Calculated properties

With transition-state theory on rev-vdW-DF2//r²SCAN+rVV10, we obtain for dichlorobis(cyclopentadienyl)hafnium adsorbed on a full inhibitor layer of butanethiol (bound by BuSH → C4H9S* + ½ H2; 6.1 per nm²) on clean Cu(111) (1.48 nm² cell, gas at 10 Pa) (remark: not checked against measurements; with estimated vibrations) a log10 of the equilibrium site occupancy (fraction of sites) by the intact molecule at 250 °C, neglecting reactions of -10.5.
With RPBE//rev-vdW-DF2, we obtain for an adlayer of NH on Si-terminated NiSi2(111) (1.15 nm² cell) (remark: not checked against measurements; the surface itself rearranges; at best metastable in rev-vdW-DF2) an E_f per adsorbate at 9.5 nm⁻² (average, referenced to NH3(g) and H2(g)) of 0.47 eV and an E_f per adsorbate at 13.0 nm⁻² (average, referenced to NH3(g) and H2(g)) of 0.70 eV.
Calculations on an unsupported (001) slab of rutile SnO2 (space group P42/mnm) containing 5 cation layers (bare) with HSE06 on r²SCAN+rVV10 geometries (remark: not checked against measurements) yield a specific surface energy (mean of both faces) of 2.1 J m-2, a relative energy with respect to the bulk rutile phase (P42/mnm) of 1187.7 meV per cation and an absolute value of the vacuum-level discontinuity across the film of 0.00 eV.
With transition-state theory on optB88-vdW//r²SCAN+rVV10, we obtain for the reaction RuCp2 → C10H9Ru* + H* (by C-H scission; RuCp2 = bis(cyclopentadienyl)ruthenium) on clean Ru(0001) (1.01 nm² cell, gas at 10 Pa) (remark: r2SCAN+rVV10 missed its lab check on sticking probabilities; a higher saddle may lie on the way) a log10 of the rate constant of the reverse reaction in s⁻¹ at 250 °C of 7.9 and a log10 of the reaction probability per surface collision at 250 °C of 0.0.
With DFT (r2SCAN), we obtain for a Ga atom (neighbours O at 1.84, 1.88, 1.89, 2.00 and 2.24 Å; nearest metal Ga at 2.92 Å; 2.05 Å from the defect) at an O vacancy (charge +1; the missing O was bonded to 2 In and 2 Ga; nearest metals Ga at 2.1 Å, In at 2.2 Å, In at 2.2 Å, Ga at 2.6 Å and Ga at 3.1 Å) in a-In-Ga-O (cation ratio In:Ga = 1:5) (remark: a learned potential made the glass; this form is never the stable one in HSE06) an atomic s spin population ρs in the PAW sphere of 0.005 electrons, a p-orbital spin population in the atom's PAW sphere of 0.005 electrons and a d-orbital spin population in the atom's PAW sphere of 0.007 electrons.
With B2GP-PLYP-D3(BJ)//ωB97X-D3(BJ), we obtain for the reaction SiF3Cl(g) + e⁻ → SiF3⁺(g) + Cl(g) + 2e⁻ (remark: not checked against measurements) a reaction threshold energy from thermochemistry at 0 K of 14.05 eV.
Calculations on an isolated pair of neutral Ba and Bi atoms (lowest electronic state found, positive if the Bi end is positive) with scalar-relativistic r²SCAN yield a dipole moment at R = 2.6 Å of -8.51 D and a dipole moment at R = 2.8 Å of -9.80 D.
With r²SCAN+rVV10, we obtain for single Li atom on freestanding pristine monolayer 1T-SnS2 (remark: this method missed its lab check) an E_ads at the most favorable site, referenced to the isolated atom, positive for binding of 2.76 eV, an ETS − E_free atom for penetration through the sheet of 0.26 eV, a relative energy of the deepest site (zero: Li atom in its bulk) of -1.14 eV and a relative energy of the pass-through transition state (zero: Li atom in its bulk) of 1.88 eV.
With r²SCAN ΔSCF on r²SCAN+rVV10 geometries, we obtain for a surface O atom (bonded to 2 Al, and to Zr of the adsorbate; level with the adsorbate-free surface's top heavy atom; one of 2 alike) beside the adsorbed product of the step O-H* + O-Zr(NMe2)3* → (O)2Zr(NMe2)2* + HNMe2 (earlier: Zr(NMe2)4 binds at O-H and loses NMe2 as HNMe2) on hydroxylated α-Al2O3(0001) (15.3 bridging OH/nm²) (coverage 0.73 per nm²) (remark: its lab check passed, but had no case like this; the product may have lower forms) a binding energy Eb of the oxygen 1s level with respect to the vacuum level of the surface without adsorbates (calibrated to one measured line) of 534.00 eV, a binding energy offset of the oxygen 1s photoemission peak from the substrate's own peak of -0.24 eV, an initial-state component of the O 1s binding energy shift with respect to the substrate line of -0.01 eV and a core-hole screening contribution to the O 1s BE shift relative to the substrate signal of -0.23 eV.
With transition-state theory on PBE0-D3(BJ), we obtain for the gas-phase reaction As(NiPr2)3 → As(NHiPr)(NiPr2)2 + propene (remark: not checked against measurements) a log10 of the HPL rate constant k∞ in s⁻¹ at 200 °C of -15.0, a log10 of the HPL rate constant k∞ in s⁻¹ at 300 °C of -10.0 and a log10 of the HPL rate constant k∞ in s⁻¹ at 400 °C of -6.4.
Calculations on one K atom on defect-free freestanding single-layer 1H-WSe2 with RPBE on r²SCAN+rVV10 geometries (remark: the same calculation in r2SCAN+rVV10 missed its lab check) yield an E_ads at the most favorable site, referenced to the isolated atom, positive for binding of 0.46 eV and an ETS − E_free atom for penetration through the sheet of 8.31 eV.
Calculations on Li2RhAl (F-43m) (r2SCAN structure) with LAK yield a ρ₀λ figure of merit in the constant-mean-free-path approximation of 9.48 ×10⁻¹⁶ Ω m².